Crystal; Symmetry; Case; Theory; Remark; Result
monoclinic HfO2; -; interstitial hydrogen, charge 0, spin 1/2, about C1 symmetry, nucleus: O with 4 Hf at 2.12 to 2.25 Å and 1 H at 2.20 Å, 2.2 Å from the atom with the most spin; PBEsol on HSE06 geometries; this charge is never the stable one; "isotropic part of the ¹⁷O hyperfine tensor -27.2 MHz; axial component of the ¹⁷O hyperfine tensor, (A∥ − A_iso)/2 -8.24 MHz; ¹⁷O C_Q -0.66 MHz; net spin within the atom's Voronoi cell 0.052 electrons"
alpha-quartz SiO2; P3221; interstitial B, charge +2, spin 1/2, about C1 symmetry, nucleus: O with 1 B at 1.48 Å and 2 Si at 1.77 to 1.79 Å, 1.48 Å from the atom with the most spin; r²SCAN on HSE06 geometries; "this charge is never the stable one; in a test radical the isotropic part was over 25% off the all-electron value"; "isotropic part of the ¹⁷O hyperfine tensor -73.6 MHz; axial component of the ¹⁷O hyperfine tensor, (A∥ − A_iso)/2 -4.76 MHz"